DFT results

CsN<sub>4</sub>RbV<sub>2</sub> (F-43m) was studied in rMS-RPBEl, where its energy of formation equals -0.6 eV/atom. Within HISS, the (10-11) surface of Ta6Zn7 (R-3m) (8.5 Å film) is found to have a calculated band gap of 0.0 eV. Within PBEsol, the (001) facet of SeZn (P4<sub>2</sub>/mnm) (slab thickness = 12.0 Å) is found to have a surface energy of 0.4 J/m2. As measured, SeZn (F-43m) has a surface energy of 0.6 J/m² ((110) face, fracture energy, fracture experiments). The (110) facet of Ag<sub>3</sub>Y<sub>4</sub>Zn (P4/mmm) (slab thickness = 10.1 Å) was studied in HISS, where its work function equals 3.4 eV. AlV<sub>2</sub> (I4/mmm) was studied in SCAN, where its density of states within about 0.4 eV of the Fermi level equals 0.913 states/eV per atom. Within r²SCAN, a film, in (11-20) orientation, of BaF<sub>6</sub>Mo (roughly 11 angstroms thick, using the ordered phase's crystallographic axes) is found to have a largest spin moment on one atom of 1.260 μB. Zn substituting for Al (Zn<sub>Al</sub>) (next to 12 Ag) in Ag<sub>7</sub>Al<sub>3</sub> (P-1) (1 out of 9) was studied in HSE06 (remark: doubtful), where its substitution energy equals 0.0 eV. Fe substituting for Cu (Fe<sub>Cu</sub>) in AsCu<sub>3</sub>S<sub>4</sub> (P-43m) (1 out of 12) was studied in OFR2, where its density of states within about 0.4 eV of the Fermi level equals 0.360 states/eV per atom, its spin polarisation near the Fermi level equals 4.14 %, its net spin moment of the cell equals 3.74 μB and its largest spin moment on one atom equals 3.058 μB. A neutral native Cu interstitial (Cu<sub>i</sub>) in Ca<sub>2</sub>CuN<sub>2</sub> (I4/mmm) (25 atoms per supercell, pure elements as reference) was studied in PBEsol, where its defect formation energy equals 1.7 eV. The (11-20) facet of AlInPSb (R3m) (slab thickness = 4.2 Å) was studied in r2SCAN+rVV10, where its ionization energy equals 5.6 eV. Within PBEsol, the (100) facet of Ag<sub>2</sub>InZn (I4/mmm) (slab thickness = 8.3 Å) is found to have a surface energy of 0.9 J/m2. Bi substituting for As (Bi<sub>As</sub>) in AsS<sub>2</sub>Sb<sub>2</sub> (C2/m) (1 out of 6) was studied in BEEF-vdW, where its substitution energy equals 0.2 eV. H<sub>4</sub>PdRb<sub>2</sub> (I4/mmm) was studied in SevenNet-l3i5 (machine-learned potential), where its bulk modulus equals 14 GPa. A free-standing 2D crystal of MoS<sub>2</sub>Se<sub>2</sub>W (Pmc2<sub>1</sub>) (1L) was studied in r2SCAN+D3(BJ), where its hole mass (harmonic mean over directions) equals 0.489 m_e. Within HSE06, Te substituting for S (next to 2 Sn and 1 Zr) in ZrSn3S4Se4 (C2/m) (1 in 8) (remark: doubtful: it includes the strain energy of another functional's geometry) is found to have a substitution energy of 0.7 eV. Within HSE06, a (10-10) film of Hf3RhPd2Al3 (about 12 Å thick (on the ordered crystal's own axes), with Ag for the outermost Pd) is found to have a work function of 3.9 eV. Within r²SCAN, InGaAl2P4 (Pmm2) is found to have a lattice constant a of 3.938 Å, a lattice constant b of 7.900 Å and a lattice constant c of 5.566 Å. Within BEEF-vdW, Zr substituting for Th (Zr<sub>Th</sub>) (8-fold site) in Pb<sub>3</sub>Th<sub>5</sub> (P6<sub>3</sub>/mcm) (1 out of 20) is found to have a substitution energy of 0.1 eV. Se at the Br position (Se_Br) (6-fold site) in Br2LiRb (P4/nmm) (1/16 substitution) was studied in r2SCAN+D3(BJ), where its net spin moment of the cell equals 1 μB and its largest spin moment on one atom equals 0.577 μB. The (001) facet of InTi<sub>8</sub> (I4/mmm) (slab thickness = 7.8 Å) was studied in HSE06, where its work function equals 3.7 eV. The (010) facet of Bi<sub>2</sub>NaNbO<sub>6</sub> (P2<sub>1</sub>/c) (slab thickness = 9.1 Å) was studied in r²SCAN, where its surface energy equals 0.6 J/m2. Mg substituting for Li in Li2BaAs2 (I4/mmm) (1 in 18) was studied in TASK (remark: doubtful), where its net spin moment of the cell equals 1 μB. Within r²SCAN, a neutral O monovacancy (V<sub>O</sub>) (site 5 of 8) in GeO<sub>8</sub>Sn<sub>3</sub> (Cm) (36 atoms per supercell, pure elements as reference) is found to have a defect formation energy of 4.1 eV. AsAuN<sub>2</sub>Ti<sub>4</sub> (P-6m2) was studied in HSE06, where its calculated band gap equals 0.0 eV.